InLa2OZr (space group P4/mmm) was studied in MACE-MPA-0 (machine-learned potential), where its shear modulus (Hill average) equals 30.78 GPa, its Young's modulus (Hill average) equals 81.30 GPa, its elastic constant C11 equals 119.0 GPa, its elastic constant C12 equals 31.64 GPa, its elastic constant C13 equals 65.72 GPa and its elastic constant C33 equals 131.2 GPa.

AlO4V (space group F-43m) was studied in PBEsol, where its shear modulus (Hill average) equals 22.98 GPa, its Young's modulus (Hill average) equals 64.01 GPa, its elastic constant C11 equals 118.2 GPa, its elastic constant C12 equals 89.71 GPa and its elastic constant C44 equals 31.70 GPa.